Calculated properties

Compound & Symmetry & System & Functional & Remark & Result \\
\hline
OH-terminated α-Al$_{2}$O$_{3}$(0001) with 15.3 bridging OH nm⁻² & - & band of the bend of OH bonded to two Al (mixed with the bend of CH bonded to two C and Ru; the highest in wavenumber of 3 such; one mode per cell) at the reacting site after the step Ru(chd)(CO)3 → Ru(chd)(CO)2* + CO (chd = 1,3-cyclohexadiene), cell area 1.4 nm² & r2SCAN+rVV10 & such values missed their lab check in r2SCAN+rVV10; the product may have lower forms & harmonic frequency ω 943 cm-1; harmonic wavenumber ν̃ of the deuterated analogue (D instead of H) 722 cm-1 \\
P21/c HfO$_{2}$ with 12.5% of the cations replaced by Sc and 6.25% by Mo & - & fully relaxed Hf$_{26}$Sc$_{4}$Mo$_{2}$O$_{64}$ supercell, one special quasi-random structure & r2SCAN+rVV10 & - & effective CN of Sc 6.5; mean Sc bond length 2.143 Å; effective CN of Hf 6.7; mean Hf bond length 2.121 Å; effective CN of Mo 5.9; mean Mo bond length 1.954 Å \\
one Zr atom replacing one Si atom 0.4 Å under the Si-terminated (10$\bar{1}$2) face of TaSi$_{2}$ & - & - & RPBE on rescaled rev-vdW-DF2 geometries & the same calculation in rev-vdW-DF2 missed its lab check on pure metals & substitution energy E$_{sub}$ (Zr on the Si site, elemental solid reference states) 0.55 eV; energy of segregation from the corresponding site 4.2 Å deep to this site (negative if favorable) -1.23 eV \\
intermediate in the aqueous cleavage of the Si-C bond of SiF3-CH2Cl (a cluster model of a low-k film, as made or after a plasma) by acid hydrolysis with H3O⁺ & - & 3 further explicit waters, etchant at 1 mol/L, associative path; at this point: adduct & B3LYP-D4/C-PCM & - & interatomic distance r(Si-C) for the bond to the departing group 1.886 Å; new-bond length d(Si–O) 1.692 Å; bond angle between the newly attached and departing groups 122 ° \\
rutile TiO$_{2}$ & - & Os$_{Ti}$, charge +1, spin 3/2, about D2h symmetry & r2SCAN on HSE06 geometries & - & total spin population on the O atoms 0.93 electrons; total spin population on the Os atoms 1.89 electrons; total spin population on the Ti atoms 0.18 electrons \\
4H-SiC & - & P$_{Si}$-Be$_{Si}$ associate, 4H polytype, charge 0, spin 1/2, on the hexagonal site of Si and the quasi-cubic site of Si, about C1 symmetry, nucleus: Si with 4 C at 1.86 to 1.90 Å, 1.86 Å from the atom with the most spin, the 3rd highest in isotropic coupling's size of 3 such & r2SCAN on HSE06 geometries & - & atomic spin population (Voronoi partitioning) 0.001 electrons \\
Σ9 (221) symmetric tilt grain boundary about the [1$\bar{1}$0] axis in CsCl-type RuAl with Ti in place of Al & - & 1.25 at/nm² of solute & r2SCAN + Landauer transport & this method missed its lab check on pure metals' clean boundaries; the solute hardly binds there; the solute's site lies off the boundary plane; may not be converged & RA_doped − RA_clean 0.084 fΩ m²; RA product 0.934 fΩ m²; mean electron reflection probability 56.3 %; Landauer conductance per unit cross-sectional area 0.6025 ×10¹⁵ S/m² \\
2×1 reconstructed Si$_{0.5}$Ge$_{0.5}$(100) surface, each dimer atom bearing one H, with Cl substituted for H at a density of 4.9 per square nanometre & - & recoil ejection of Cl from the surface, momentum imparted along the outward normal to the topmost atom, Cl, held to the surface by 1 Cl-Ge bond, 1.22 nm² surface cell at 0 K & PBEsol on r2SCAN geometries & not checked against measurements & frozen-geometry removal energy E$_{rem}$ of neutral Cl 3.83 eV \\
tetragonal SrTiO$_{3}$ & - & Ir$_{Ti}$, total magnetic moment 3 μB for q = +2 and 2 μB for q = +1 & HISS & depends on the cell's size; may include a distortion of the host itself; such values missed their lab check & vertical emission energy for radiative electron capture at charge state +2 1.58 eV; vertical photoionisation energy for electron release from charge state +1 3.51 eV; vertical optical emission energy, defect to valence band, charge +1 before capture 0.55 eV; Franck-Condon photoionization energy for hole release from charge +2 2.48 eV \\
a-SiCN:H with 21 at.% H (modeled as Si$_{46}$N$_{32}$C$_{26}$H$_{28}$) & - & one Ar atom, at one cell's bottleneck, in a ring of 10 Si, 6 C and 4 N atoms, centred 1.69 Å from the nearest atom of the undisturbed glass, closest contact Ar to H 2.24 Å & rev-vdW-DF2 on r2SCAN+rVV10 geometries & not checked against measurements; the glass is a bond-switching model & E$_{a}$ for permeation (highest transition state on the easiest route through the glass vs. the free gas) 0.90 eV; diffusion activation energy E$_{D}$ (maximum along the most favourable pathway through the glass, measured from the most stable site) 1.03 eV \\
nonpolar orthorhombic Pbcn polymorph of HfO$_{2}$ in which Al occupies 12.5% and Si occupies 6.25% of the metal sites while vacancies on 3.12% of the O sites maintain electroneutrality & - & fully relaxed Hf$_{26}$Al$_{4}$Si$_{2}$O$_{62}$ supercell, one special quasi-random structure & r2SCAN & not checked against measurements & pseudocubic lattice parameter, shortest axis 4.865 Å; intermediate axis length of the pseudocubic unit cell 5.109 Å; longest pseudocubic lattice parameter 5.592 Å \\
fluorinated ($\bar{1}$11) surface of monoclinic ZrO$_{2}$ with 18.0 fluorine atoms per square nanometer & - & recoil ejection of F from the surface, momentum imparted along the outward normal to the topmost atom, F, held to the surface by 1 F-Zr bond, 1.33 nm² surface cell at 0 K & r2SCAN+rVV10 on r2SCAN geometries & not checked against measurements & frozen-geometry removal energy E$_{rem}$ of neutral F 6.68 eV \\
Si diffusion along the coincidence interface of Cu(111) with Ru(0001) & - & 13:12 coincidence cell, rotation angle 16.1°, Ru strained by -2.7% and -2.7% & PBEsol & the same calculation in r2SCAN missed its lab check; an idealized interface & activation energy for migration of the Si–vacancy pair on Cu sites along [$\bar{1}$01] 0.77 eV; activation energy for migration of the Si–vacancy pair on Cu sites along [1$\bar{2}$1] 0.77 eV; silicon interstitial or interstitialcy migration barrier in the [$\bar{1}$01] direction 0.94 eV; silicon interstitial or interstitialcy migration barrier in the [1$\bar{2}$1] direction 0.94 eV \\
gas-phase ion-pair formation e⁻ + Mo(CO)(PH3) → Mo(PH3)⁻ (as loosely held pieces) + CO⁺ + e⁻ & - & - & ωB97M-V//ωB97X-D3(BJ) & not checked against measurements; a ground state's spin is unsure; the neutral has a lower form & thermochemical threshold at 0 K 14.78 eV \\
non-crystalline In–Ga–Zn oxide with [In]:[Ga]:[Zn] = 5:1:6 & - & H atom (neighbours In at 1.82 Å (which has 4 O), Zn at 2.17 Å (4 O), In at 2.42 Å (5 O); nearest O at 2.40 and 2.55 Å) at an O vacancy with one H 2.4 Å away (charge -1; as H on metal; the missing O was bonded to 1 In and 2 Zn; the metals nearest to the vacant site are Zn at 1.5 Å, Zn at 1.6 Å, In at 2.4 Å, Zn at 2.8 Å and Zn at 2.9 Å) & HSE06 on r2SCAN geometries & such values missed their lab check, which had only other elements; a learned potential made the glass; it may ionize in a larger cell; metals trap two of the electrons, and in HSE06 such forms are almost never as stable as charge +1 & NQCC C_Q for ²H 0.040 MHz; asymmetry parameter η of the electric field gradient tensor 0.02 \\
amorphous HfO2 with 6.7 F per nm² & - & Cl atom (bonded to H, and to Hf of the surface; donating an H bond to F) of intact adsorbed HCl, coverage 0.84 per nm² & HSE06 ΔSCF on r2SCAN+rVV10 geometries & its lab check passed, but had no case like this; one small patch, and a learned potential made the glass; the surface is metastable, as it has a lower form; at best metastable, as a reacted form is lower & Cl 2p3/2 core ionization energy (relative to the vacuum level of the surface with no adsorbate, calibrated using one experimental peak) 207.01 eV \\
the reaction CH3CH2CH2CH2* → CH3CH2CH2CH* + H* on Al/Cu-terminated θ-CuAl2(101) & - & - & harmonic transition-state theory on optB88-vdW//rev-vdW-DF2 & the same calculation in rev-vdW-DF2 missed its lab check on barriers & lg(k$_{fwd}$/s⁻¹) at 200 °C -0.2; lg(k$_{fwd}$/s⁻¹) at 300 °C 2.1; lg(k$_{fwd}$/s⁻¹) at 400 °C 3.7; log10(k$_{rev}$/s⁻¹) at 300 °C, per site at unit coverages 6.6 \\
wurtzite AlN & P6$_{3}$mc & Zn$_{Al}$-Li$_{Al}$ associate, energetically preferred configuration in each charge state & HSE06 & the pair may not be bound; not checked against measurements & lowest eigenvalue of the elastic dipole tensor in charge state -2, with the Fermi level at the VBM (positive for lattice expansion) -4.1 eV; middle eigenvalue of the elastic dipole tensor, charge state -2, E$_{F}$ at the valence band maximum (positive for lattice expansion) 19.7 eV; elastic dipole tensor, max. principal value (q = -2, E$_{F}$ at VBM, > 0 for expansion) 19.9 eV \\
reaction CoCp(CO)2* → CoCp(CO)* + CO* on Co/Si-terminated CoSi(100) precovered with 6.4 Cl per nm² & - & surface cell area 1.56 nm² & rev-vdW-DF2 & the barrier may be too high, as the path starts above the reactants' lowest state & Co-C bond length in the transition state (breaking bond) 3.15 Å; abs(ν$_{imag}$) at the TS, rigid slab 15 cm-1; net atomic Bader charges summed over the adsorbate in the transition state 0.01 e; ZPE difference between transition state and initial state -0.03 eV \\
amorphous In-Zn oxide (In:Zn = 1:3) & - & O atom (bonded to 4 Zn; 2.56 Å from the defect) at an O vacancy holding two H (charge 0; as two H on metals; the missing O was bonded to 1 In and 3 Zn; nearest metals In at 2.0 Å, Zn at 2.1 Å, Zn at 2.1 Å, Zn at 2.3 Å and In at 3.3 Å) & r2SCAN & such values missed their lab check; a learned potential made the glass & nuclear quadrupole coupling constant C_Q of ¹⁷O 2.32 MHz; asymmetry parameter η of the electric field gradient tensor 0.79 \\
bilayer of α-In2Se3-type Al2Se3 (fourfold side down) in AbBcA AcCbA stacking & - & bottom-up stacking notation, uppercase anions & HSE06-D3(BJ) on r2SCAN+rVV10 geometries & not checked against measurements; sensitive to the layer spacing, which this method didn't relax & E$_{rel}$ (reference: AbBcA BaAcB stacking) 106.05 meV per unit cell \\
adsorbate-free Ru(0001) & - & band of the antisymmetric C-H stretch of CH3 bonded to N (2 modes per cell) at the reacting site after the step SiMe3* → SiMe2* + Me* (earlier: SiMe3(NMe2) dissociates at its bond to NMe2), cell area 1.0 nm² & rev-vdW-DF2 & the product may have lower forms & mean bond distance of the stretching bonds 1.108 Å \\
reaction Al(CH3CH(CH2)CH3)(hfac)* → Al(CH3CH(CH2)CH3)* + hfac* on Al/Cu-terminated η2-CuAl(001) (axes b < c < a) & - & hfac: hexafluoroacetylacetonate & RPBE//rev-vdW-DF2 & a lower path, on which other bonds change too, may exist; further bonds break past the saddle & activation energy from the adsorbed reactant 1.63 eV \\
F interstitial in an amorphous In-Ga mixed oxide (In:Ga = 2:1 by moles of metal) & - & site mean & HSE06 (relaxed in HSE06) & a learned potential made the glass; not checked against measurements; a lower hop is often missed; one hop doesn't show how mobile it is & lowest single-hop migration barrier of F, charge -1 0.97 eV \\